At the OFR2 level, LaNiSi [I41md] shows a mean atomic volume of 19.9 Å³/atom.

According to LDA, ordered Hf1.5Ti0.5Pd [P4mm] (-1.6% isotropic strain within the (001) plane) has a mean atomic volume of 17.4 Å³/atom.

At the r2SCAN level, NbW2Mo2C5 [P3m1] shows a mean atomic volume of 10.6 Å³/atom.

According to PET-OMAD-S (machine-learned potential), AgCu2AsTe4 [I-42m] (+0.8% biaxial strain in the (001) plane) has a mean atomic volume of 27.6 Å³/atom.

According to LDA, NiSn2 [Fm-3m] has a mean atomic volume of 19.3 Å³/atom.

According to r²SCAN+D3(BJ)-ATM, Ba3Lu2O7 [I4/mmm] (-1% isotropic strain within the (110) plane) has a mean atomic volume of 16.4 Å³/atom.

According to PET-MAD-S 1.6 (machine-learned potential), NbTiSi [I4/mmm] has a mean atomic volume of 15.7 Å³/atom.

According to r²SCAN+rVV10, MoRh2Al [P4/mmm] has a mean atomic volume of 13.7 Å³/atom.